We ran r²SCAN on r²SCAN+rVV10 geometries on an N atom (bonded to 2 C and Mo) of intact adsorbed Mo(NtBu)2(NMe2)2 on clean Ru(0001) (coverage 0.63 per nm²) (remark: partly dissociated, with a bond stretched by over 18%) and found that its net Bader charge of the nitrogen atom in the ground state is -1.20 e, its N Bader charge (core-hole state, incl. hole charge) is -1.17 e and its extra electrons in the adsorbate's Bader volumes with the core hole relative to the ground state (overestimate of charge transfer) is 0.78.